{"formula": "zinc-blende GaAs", "sg": "F-43m", "case": "Be on Ga's site next to Te on As's site, in its lowest form at each charge", "xc": "DD-r2SCAN", "V_rel (q = 0) [Å3]": -0.1, "slope of the defect formation energy versus biaxial strain in the (001) plane (tensile positive) for charge state 0 [meV/%]": 0, "strain derivative of the defect formation energy for uniaxial stress along [110] (tensile strain positive), charge state 0, minimum over defect orientations [meV/%]": -1, "strain sensitivity of the defect formation energy under [110] uniaxial tensile stress, signed maximum over orientations (q = 0) [meV/%]": 1}
{"formula": "theta-Al2O3", "sg": "C2/m", "case": "Hf on Al's site next to interstitial H, in its lowest form at each charge", "xc": "DD-r2SCAN", "remark": "the pair may not be bound; not checked against measurements", "Ω_rel for q = +2 with EF at the valence-band maximum [Å3]": 14.5, "relaxation volume in charge state +2 with the Fermi level at the conduction band minimum [Å3]": 29.0, "∂E^f/∂ε_biax, (001) plane, tensile ε > 0, q = +2, EF = VBM [meV/%]": -313, "rate of change of formation energy with axial tensile strain, stress applied along [100] only, charge +2, electron chemical potential at the valence band maximum [meV/%]": -82}
{"formula": "zinc-blende CdTe", "case": "Ge_Cd, lowest-energy configuration for each charge state", "xc": "r²SCAN", "remark": "not checked against measurements", "V_rel (q = 0) [Å3]": 6.9, "slope of the defect formation energy versus biaxial strain in the (001) plane (tensile positive) for charge state 0 [meV/%]": -11, "slope of defect formation energy vs. axial tensile strain, uniaxial stress in the [110] direction, q = 0 [meV/%]": -6}
{"formula": "monoclinic HfO2", "sg": "P21/c", "case": "Ta on Hf's site next to interstitial H, in its lowest form at each charge", "xc": "r²SCAN", "remark": "not checked against measurements", "V_rel (q = 0) [Å3]": -1.8, "slope of the defect formation energy versus biaxial strain in the (001) plane (tensile positive) for charge state 0 [meV/%]": -14, "slope of defect formation energy vs. axial tensile strain, uniaxial stress in the [100] direction, q = 0 [meV/%]": -1}
{"formula": "wurtzite AlN", "sg": "P63mc", "case": "Ca on Al's site next to Zr on Al's site, in its lowest form at each charge", "xc": "HSE", "remark": "not checked against measurements", "Ω_rel for q = +1 with EF at the valence-band maximum [Å3]": 20.0, "relaxation volume in charge state +1 with the Fermi level at the conduction band minimum [Å3]": 27.0, "∂E^f/∂ε_biax, (001) plane, tensile ε > 0, q = +1, EF = VBM [meV/%]": -410, "lowest slope of formation energy vs. tensile strain among defect orientations, uniaxial stress along [100], charge +1, Fermi level at the valence band maximum [meV/%]": -163, "strain coefficient of the formation energy (tension positive) for uniaxial loading along [100] with free lateral relaxation, most positive over orientations, charge +1, Fermi level at EV [meV/%]": -135}
{"formula": "alpha-GaN", "case": "nearest-neighbor Ge_Ga–Li_Ga pair, lowest-energy configuration for each charge state", "xc": "DD-r2SCAN", "remark": "not checked against measurements", "Ω_rel for q = +1 with EF at the valence-band maximum [Å3]": 2.5, "relaxation volume in charge state +1 with the Fermi level at the conduction band minimum [Å3]": 8.5, "∂E^f/∂ε_biax, (001) plane, tensile ε > 0, q = +1, EF = VBM [meV/%]": -104, "lowest slope of formation energy vs. tensile strain among defect orientations, uniaxial stress along [100], charge +1, Fermi level at the valence band maximum [meV/%]": -53, "strain coefficient of the formation energy (tension positive) for uniaxial loading along [100] with free lateral relaxation, most positive over orientations, charge +1, Fermi level at EV [meV/%]": -13}
{"formula": "zinc-blende GaSb", "sg": "F-43m", "case": "vanadium (V, which isn't a vacancy) on Ga's site, in its lowest form at each charge", "xc": "HSE", "remark": "not checked against measurements", "V_rel (q = 0) [Å3]": 3.2, "slope of the defect formation energy versus biaxial strain in the (001) plane (tensile positive) for charge state 0 [meV/%]": -13, "slope of defect formation energy vs. axial tensile strain, uniaxial stress in the [110] direction, q = 0 [meV/%]": -6}
{"formula": "m-ZrO2", "case": "nearest-neighbor F_O–Ge_Zr pair, lowest-energy configuration for each charge state", "xc": "DD-r2SCAN", "remark": "not checked against measurements", "Ω_rel for q = +1 with EF at the valence-band maximum [Å3]": -1.3, "relaxation volume in charge state +1 with the Fermi level at the conduction band minimum [Å3]": -1.0, "∂E^f/∂ε_biax, (001) plane, tensile ε > 0, q = +1, EF = VBM [meV/%]": 163, "rate of change of formation energy with axial tensile strain, stress applied along [100] only, charge +1, electron chemical potential at the valence band maximum [meV/%]": 47}
{"formula": "Cu2O", "sg": "Pn-3m", "case": "Cl on O's site next to Zn on Cu's site, in its lowest form at each charge", "xc": "HSE", "remark": "not checked against measurements", "V_rel (q = 0) [Å3]": 7.7, "biaxial strain coefficient of the defect formation energy ((001) plane, tensile positive), lowest value over all orientations, charge state 0 [meV/%]": -22, "largest (most positive or least negative) strain derivative of the formation energy among defect orientations, (001) biaxial tension, q = 0 [meV/%]": -14, "strain derivative of the defect formation energy for uniaxial stress along [110] (tensile strain positive), charge state 0, minimum over defect orientations [meV/%]": -59, "strain sensitivity of the defect formation energy under [110] uniaxial tensile stress, signed maximum over orientations (q = 0) [meV/%]": 44}
{"formula": "3C-SiC", "sg": "F-43m", "case": "nearest-neighbor Al_Si–B_Si pair, lowest-energy configuration for each charge state", "xc": "r²SCAN", "remark": "not checked against measurements", "V_rel (q = 0) [Å3]": -1.6, "biaxial strain coefficient of the defect formation energy ((001) plane, tensile positive), lowest value over all orientations, charge state 0 [meV/%]": 17, "largest (most positive or least negative) strain derivative of the formation energy among defect orientations, (001) biaxial tension, q = 0 [meV/%]": 59, "strain derivative of the defect formation energy for uniaxial stress along [110] (tensile strain positive), charge state 0, minimum over defect orientations [meV/%]": 5, "strain sensitivity of the defect formation energy under [110] uniaxial tensile stress, signed maximum over orientations (q = 0) [meV/%]": 58}
{"formula": "sinoite (Si2N2O)", "case": "nearest-neighbor Al_Si–P_Si pair, lowest-energy configuration for each charge state", "xc": "r²SCAN", "remark": "the pair may not be bound; not checked against measurements", "Ω_rel for q = -2 with EF at the valence-band maximum [Å3]": 18.1, "relaxation volume in charge state -2 with the Fermi level at the conduction band minimum [Å3]": -3.1, "∂E^f/∂ε_biax, (001) plane, tensile ε > 0, q = -2, EF = VBM [meV/%]": -303, "rate of change of formation energy with axial tensile strain, stress applied along [100] only, charge -2, electron chemical potential at the valence band maximum [meV/%]": -89}
{"formula": "CuAu-I ordered In0.5Ga0.5As", "sg": "P-4m2", "case": "Mo_Ga, chemically ordered alloy, most stable configuration at every charge state", "xc": "HSE", "remark": "not checked against measurements", "Ω_rel for q = +1 with EF at the valence-band maximum [Å3]": 4.2, "relaxation volume in charge state +1 with the Fermi level at the conduction band minimum [Å3]": 20.8, "∂E^f/∂ε_biax, (001) plane, tensile ε > 0, q = +1, EF = VBM [meV/%]": -59, "strain derivative of the defect formation energy, dE_f/dε, for uniaxial tensile stress along [100] (tetragonal cell axes), q = +1, EF at the VBM [meV/%]": -29}
{"formula": "HfAl3", "sg": "I4/mmm", "case": "single additional Hf atom, on the Al sublattice, displacing the host Al, D0_22 type", "xc": "r²SCAN", "Ω_rel (supercell size: 256 sites) [Å3]": 25.3, "nearest defect atom–Hf distance [Å]": 2.88}
{"formula": "β-Ga2O3", "sg": "C2/m", "case": "In on Ga's site next to a vacancy of O, in its lowest form at each charge", "xc": "DD-r2SCAN", "remark": "the pair may not be bound; not checked against measurements", "Ω_rel for q = +2 with EF at the valence-band maximum [Å3]": 11.8, "relaxation volume in charge state +2 with the Fermi level at the conduction band minimum [Å3]": 26.2, "∂E^f/∂ε_biax, (001) plane, tensile ε > 0, q = +2, EF = VBM [meV/%]": -145, "rate of change of formation energy with axial tensile strain, stress applied along [100] only, charge +2, electron chemical potential at the valence band maximum [meV/%]": 15}
{"formula": "zinc-blende GaP", "case": "nearest-neighbor N_P–Zn_Ga pair, lowest-energy configuration for each charge state", "xc": "r²SCAN", "remark": "not checked against measurements", "Ω_rel for q = -1 with EF at the valence-band maximum [Å3]": -22.4, "relaxation volume in charge state -1 with the Fermi level at the conduction band minimum [Å3]": -19.4, "∂E^f/∂ε_biax, (001) plane, tensile ε > 0, q = -1, EF = VBM [meV/%]": 141, "lowest slope of formation energy vs. tensile strain among defect orientations, uniaxial stress along [110], charge -1, Fermi level at the valence band maximum [meV/%]": 65, "strain coefficient of the formation energy (tension positive) for uniaxial loading along [110] with free lateral relaxation, most positive over orientations, charge -1, Fermi level at EV [meV/%]": 73}
{"formula": "cubic Sc2O3", "sg": "Ia-3", "case": "F on O's site next to N on O's site, in its lowest form at each charge", "xc": "DD-r2SCAN", "remark": "not checked against measurements", "Ω_rel for q = +1 with EF at the valence-band maximum [Å3]": 3.5, "relaxation volume in charge state +1 with the Fermi level at the conduction band minimum [Å3]": 4.8}